Formula & Space group & System & Theory & Lowest optical-branch frequency at the BZ center (negative for an imaginary mode) [1/cm] \\
\hline
ruthenium(IV) sulfide & Pa$\bar{3}$ & on the lattice of FeS2 & PET-OMat-S (machine-learned potential) & 182.9 \\